First-principles data

Crystal & Case & Functional & Remark & Result \\
\hline
missing silicon atom with 3 added H near the interface of amorphous SiO$_{2}$ on amorphous InGaZnO$_{4}$ & distance from interface 1 into the amorphous SiO$_{2}$: 1.8 Å & HISS & one site in one model; a metastable level in HSE06; includes a wider rearrangement of the stack; the same calculation in HSE06 missed its lab check & ε(+3/+2) − E$_{VBM}$, a-InGaZnO$_{4}$ 1.38 eV; ε(+2/+1) − E$_{VBM}$, a-InGaZnO$_{4}$ 1.20 eV; ε(+1/0) − E$_{VBM}$, a-InGaZnO$_{4}$ 1.63 eV \\
N on O's site with added H near the interface of amorphous Al2O3 on amorphous InGaZnO4 & 6.6 Å into the amorphous InGaZnO4 from interface 2 & r²SCAN & one site in one model; one charge is only metastable; the glass itself may hold the carrier; includes a wider rearrangement of the stack; its depth differs with its charge; the same calculation in HSE06 missed its lab check & ε(+2/+1) − E$_{VBM}$, a-InGaZnO$_{4}$ 1.53 eV \\